Compound	Case	Method	Remark	⁷¹Ga quadrupole coupling constant (C_Q) [MHz]	Asymmetry parameter η of the electric field gradient tensor
reduced-density amorphous InGaZnO4 (ρ = 4.75 g cm⁻³)	Ga atom (with a share of the trapped electrons; neighbours O at 1.83, 1.88 and 1.93 Å; nearest metal Ga at 2.42 Å; 2.96 Å from the defect) at interstitial H (charge -1; as a hydroxyl; nearest metals Ga at 2.4 Å, Zn at 2.6 Å, In at 2.6 Å, Ga at 3.0 Å and Ga at 3.1 Å)	DFT-r2SCAN	such values missed their lab check; a learned potential made the glass; metals trap two of the electrons, and in HSE06 such forms are almost never as stable as charge +1; includes a lasting rearrangement of the glass	23.9	0.79